formula	symmetry	system	functional	remark	minimum principal value of the onsite force-constant tensor Φii of the carbon atom [eV/Å²]	on-site force constant of C along the intermediate principal axis [eV/Å²]	largest eigenvalue of the on-site force-constant matrix of C [eV/Å²]
zinc-blende GaP	F-43m	interstitial C (C_i), charge state +1, 1 unpaired electron	HSE06	from a small supercell, whose images affect the defect strongly	3.6	23.1	31.3